DFT results

r2SCAN meta-GGA run on WO₃ (space group P2₁/c), fluorine interstitial (Fᵢ) finished: nearest-neighbour distance dNN of F (neighbour: W), charge +2 = 2.03 angstrom, nearest-neighbour distance dNN of F (neighbour: W), charge +1 = 2.08 angstrom, nearest-neighbour distance dNN of F (neighbour: W), charge -1 = 1.94 angstrom